First-principles data

## hexagonal GaN, Pt replacing Ga, charge +2, spin 1/2, about Cs symmetry, nucleus: N with 3 Ga at 1.97 to 2.02 Å and 1 Pt at 1.98 Å, 1.98 Å from the atom with the most spin, mean of 2 alike
HSE06 results
principal ¹⁴N hyperfine value (smallest in size): 4.79 MHz
principal ¹⁴N hyperfine value (middle in size): 7.17 MHz
principal ¹⁴N hyperfine value (largest in size): 38.5 MHz
core-polarization part of the isotropic ¹⁴N hyperfine coupling: -10.1 MHz

## c-BN, Co replacing B, charge 0, spin 1, about Cs symmetry, nucleus: N with 3 B at 1.51 to 1.55 Å and 1 Co at 1.77 Å, 1.77 Å from the atom with the most spin
HSE06 results
principal ¹⁴N hyperfine value (smallest in size): 1.04 MHz
principal ¹⁴N hyperfine value (middle in size): -2.14 MHz
principal ¹⁴N hyperfine value (largest in size): 3.27 MHz
core-polarization part of the isotropic ¹⁴N hyperfine coupling: -0.13 MHz

## wurtzite AlN (P6$_{3}$mc), Be replacing Al adjacent to Zr replacing Al, charge +1, spin 1/2, about C1 symmetry, nucleus: N with 4 Al at 1.89 to 1.90 Å, 2.88 Å from the atom with the most spin
HSE06 results
principal ¹⁴N hyperfine value (smallest in size): 1.10 MHz
principal ¹⁴N hyperfine value (middle in size): 1.15 MHz
principal ¹⁴N hyperfine value (largest in size): 9.04 MHz
core-polarization part of the isotropic ¹⁴N hyperfine coupling: -2.47 MHz

## sinoite (Si$_{2}$N$_{2}$O), Al replacing Si adjacent to B replacing Si, charge +1, spin 3/2, about C1 symmetry, nucleus: N with 1 B at 1.59 Å, 1 Si at 1.78 Å and 1 Al at 1.89 Å, with the most spin
HSE06 results
principal ¹⁴N hyperfine value (smallest in size): -3.14 MHz
principal ¹⁴N hyperfine value (middle in size): -3.67 MHz
principal ¹⁴N hyperfine value (largest in size): 35.5 MHz
core-polarization part of the isotropic ¹⁴N hyperfine coupling: -13.0 MHz

## β-Si$_{3}$N$_{4}$, Al replacing Si adjacent to Hf replacing Si, charge 0, spin 1/2, about Cs symmetry, nucleus: N with 3 Si at 1.75 to 1.77 Å, 2.83 Å from the atom with the most spin, mean of 2 alike
HSE06 results
principal ¹⁴N hyperfine value (smallest in size): 2.21 MHz
principal ¹⁴N hyperfine value (middle in size): 2.21 MHz
principal ¹⁴N hyperfine value (largest in size): 19.7 MHz
core-polarization part of the isotropic ¹⁴N hyperfine coupling: -5.71 MHz